Calculated properties

Crystal  Space group  Case  Method  Remark  Result  experiment
Nb3Pd  Pm-3n  -  r2SCAN meta-GGA  -  E_form -0.17 eV per atom  -
rhombohedral ordered Ti1.5Zr1.5Au  R32, No. 155  -  PET-MAD-S 1.6 (machine-learned potential)  -  lowest zone-center optical phonon frequency (negative if imaginary) 84.08 cm^-1  -
tetragonal Al2InPAs2  I-4m2, No. 119  -  DFT-LDA  -  E_form -0.41 eV per atom  -
Ag6N2O6SeS  R3  -  r2SCAN+rVV10  -  ΔE_mix vs. R3c Ag3NO3Se and R3c Ag3NO3S 1.886 meV per atom  -
hexagonal rubidium dichloroiodide  P63/mmc, No. 194  -  PBEsol+D3(BJ)  -  hole conductivity effective mass (directional harmonic mean) 1.786 m0; elastic tensor component C11 11.35 GPa; elastic tensor component C12 10.01 GPa; elastic tensor component C13 12.59 GPa; elastic tensor component C33 21.81 GPa  -
trigonal Zn2CdS2Te  P3m1, No. 156  -  r2SCAN meta-GGA  without LO-TO splitting  highest-frequency Γ mode without LO–TO splitting 319 cm^-1  -
monoclinic Sc3In2P3N2  C2/m, No. 12  -  PET-OMAD-S (machine-learned potential)  -  polycrystalline shear modulus in the Voigt-Reuss-Hill approximation 48.06 GPa; Young's modulus E in the Hill approximation 121.2 GPa; highest zone-center phonon frequency of the computed cell 434.0 cm^-1; Poisson's ratio νH in the Hill approximation 0.261; polycrystalline longitudinal elastic wave velocity vl 5.548 km s⁻¹; vt (polycrystal) 3.155 km s⁻¹  -
Sc2TiO  P63/mmc  -  r2SCAN meta-GGA  -  atomic volume 15.9 A^3/atom  -
trigonal Zn2BeCdS4  P3m1, No. 156  using the MgBeZn2S4 cell parameters  HSE06 hybrid DFT  -  computed E_gap 3.09 eV  -
PtBiTe  Pmn21  -  MS2  -  computed E_gap 0.00 eV  PtBiTe (pyrite type): band gap 0 eV (a metal, no gap)
monoclinic HfCd2O4  C2/m, No. 12  -  r2SCANh  -  atomic volume 13.5 A^3/atom  -
cubic RhMnTiGe  F-43m, No. 216  (001) plane strained biaxially by +1.6%  DFT-LDA  without LO-TO splitting  highest-frequency Γ mode without LO–TO splitting 272 cm^-1  -
triclinic FeInBr6  P-1, No. 2  -  DFT (PBEsol)  -  vt (polycrystal) 1.861 km s⁻¹; ΘD (elastic) 205.5 K  -
tetragonal Al3PAs2  I-4m2, No. 119  -  HSE06 hybrid DFT  -  computed E_gap 2.14 eV  -
Sn2Se3  R-3m  -  RPA@r2SCAN  -  E_form -0.39 eV per atom  -
trigonal NbHfSe3Te  P3m1, No. 156  -  HSE06 hybrid DFT  -  D(E) averaged from about 0.2 eV below to about 0.2 eV above EF 0.411 states/eV per atom  -